Calculated properties

AlCo4Fe2Ge in Amm2, #38, spin-restricted by r2SCAN → E_form 0.27 eV per atom
Pt2Se6SnV in P1, #1 by r2SCAN+rVV10 → E_form -0.57 eV per atom
FeS6Sc2Ta in F222, #22 by r2SCAN+rVV10 → E_form -1.48 eV per atom
Cs3N2Pr in Cmcm, #63 by r2SCAN → E_form -0.44 eV per atom
I6TaV in Fdd2, #43 by r2SCAN → E_form -0.63 eV per atom
HfO5Pd2 in R-3m, #166 by r2SCAN → E_form -1.44 eV per atom
La2Te5V in P4/mmm, #123 by r2SCAN+rVV10 → E_form -1.26 eV per atom
Sr3TiO5 in C2/c, no spin by r2SCAN → E_form -3.18 eV per atom
Ni3Pt2Cm4Hf5Ge4As2F10 in R3m, #160 by HSE06 → E_form -2.35 eV per atom
Sn2SiTe6 in Cm by r2SCAN+rVV10 → E_form -0.13 eV per atom
AlBe4Sc in F-43m, #216 by r2SCAN → E_form -0.03 eV per atom
PtSi4Zr4 in C2/m, #12 by r2SCAN → E_form -1.05 eV per atom
AgF7Sr2 in P-1, #2 by r2SCAN → E_form -3.02 eV per atom
In2O7W in P-1, #2 by r2SCAN+rVV10 → E_form -1.85 eV per atom
C2FIn3 in P1, #1 by r2SCAN → E_form -0.60 eV per atom
Cu2MnCl4 in I-42m by HSE06 → E_form -1.05 eV per atom
Co2HfO6Zn in R3, #146 by r2SCAN+U → E_form -2.01 eV per atom
Be3S2Se4Zn3 in I-42d, #122 by r2SCAN → E_form -0.94 eV per atom
Cu2NiZr in Pnma, #62 by r2SCAN → E_form -0.14 eV per atom
CuNiO3Zn in Cm, #8 by r2SCAN+U → E_form -1.18 eV per atom
YAu2InSe5 in P21/m by r2SCAN+rVV10 → E_form -0.66 eV per atom
Zn2Al5P9 in I-4m2 by r2SCAN → E_form -0.49 eV per atom
Se3SiSn in Ibam, #72 by rev-vdW-DF2 → E_form -0.37 eV per atom
Y3TiO6 in C2/m by r2SCAN+U → E_form -3.74 eV per atom
Pt2Te5Y2 in P-1, #2 by r2SCAN+rVV10 → E_form -1.01 eV per atom
In2SbTe5 in C2/m, #12 by r2SCAN+rVV10 → E_form -0.24 eV per atom
CuO3Sc in R3c, #161 by r2SCAN+U → E_form -2.17 eV per atom
O5SiTe in C2, #5 by r2SCAN+rVV10 → E_form -1.88 eV per atom
Ho2CuO4 in Cmce by r2SCAN → E_form -3.03 eV per atom
In2SSe2 in Cc, #9 by r2SCAN+rVV10 → E_form -0.67 eV per atom
BeMgS3Zn in Cc, #9 by r2SCAN+rVV10 → E_form -1.25 eV per atom
O4PdRu2 in Pm, #6 by r2SCAN → E_form -0.88 eV per atom